Computed values

With r2SCAN, we obtain for the Cu-S pair (Cu on Mo's site and S on Mo's site) in Mo (Im-3m) (108-site supercell) (remark: this method missed its lab check on indium's pairs in Cu and Ag) a binding energy Eb in the most energetically favorable arrangement identified (positive values indicate attraction) of 0.275 eV.
With r2SCAN, we obtain for the substitutional Ru-Ti pair (both on Cu sites) in Cu (No. 225) (108-site cell, d_pair = 2.34 Å, site-to-site distance 2.53 Å, 4 host neighbors in common) (remark: this method missed its lab check on indium's pairs in Cu and Ag; the interaction reaches far, so further shells and periodic images may matter) an E_bind (> 0 attractive, < 0 repulsive) of 0.808 eV.
Calculations on interstitial N paired with Ti substituting for Ru in Ru (No. 194) (96-site supercell, pair separation 4.29 Å, 1 common host neighbor, N coordinated by 6 Ru) with r2SCAN (remark: not checked against measurements; may not be converged with the k-mesh) yield an E_bind (> 0 attractive, < 0 repulsive) of -0.010 eV.